Formula  System  Method  Remark  Core-level O 1s binding-energy shift (relative to its element's mean in the defect-free film) [eV]
amorphous InGaZnO4 generated with a cooling rate of 270 K/ps  O atom (neighbours Ga at 1.85 Å (which has 5 O), Zn at 1.99 Å (3 O), In at 2.10 Å (6 O); 2.76 Å from the defect) at an O vacancy holding one H (charge +1; as H on metal; the missing O was bonded to 2 In and 2 Zn; nearest metals Zn at 1.8 Å, Zn at 1.8 Å, In at 2.6 Å, In at 2.7 Å and Ga at 2.8 Å)  LAK ΔSCF on r2SCAN geometries  not checked against measurements; a learned potential made the glass; without the cell's charged background, about 0.2 eV higher per unit of positive charge  -0.06